DFT results

At the HSE level, Pb2CdSeTe2 in C2/m shows a shortest distance between two atoms of 2.853 Å.
At the r²SCAN level, TiNb10 in No. 12 shows a shortest distance between two atoms of 2.826 Å.